compound & symmetry & system & theory & remark & result \\
\hline
In₃Sc₂YN₆ (100) & C2/m & 7.0 Å thick layer & r2SCAN & - & electron affinity (EA) 2.79 eV \\
CuO & P4₂/mmc & point defect Cl_O, 1/16 substitution & PBEsol & - & unit cell dimension a 2.930 Å; c 5.175 Å; ⟨d_NN⟩ (dopant site, 4-fold coordination) 2.208 Å; change in cell volume per atom 3.707 % \\
AlBN2 & R3m & (11-20) surface, 8.6 Å film & rSCAN & doubtful: it includes the strain energy of another functional's geometry & surface energy 1.32 J/m² \\
Hf2ZrCN2 & Imm2 & (010) surface, 4.6 Å film & PBE & - & DOS near E_F (about ±0.2 eV) 0.478 states/eV per atom \\